Hf6RhZn5 [Immm] | r2SCAN | spectral reflectance R(λ) at 450 nm: 53 % | spectral reflectance R(λ) at 550 nm: 55 % | spectral reflectance R(λ) at 633 nm: 54 % | spectral reflectance R(λ) at 650 nm: 54 %
FeRu3Ir4 [C2/m] | r2SCAN | Bader partial charge averaged over Fe sites: 0.68 e | Bader partial charge averaged over Ru sites: 0.15 e | Bader partial charge averaged over Ir sites: -0.28 e